DFT results

Within HSE06 at r2SCAN's lattice, C at an interstitial site in cubic gallium arsenide (defect charge +1, point group C2v) is found to have a bond length C-Ga (at the defect, 64-site cell, one k-point) of 1.887 Å.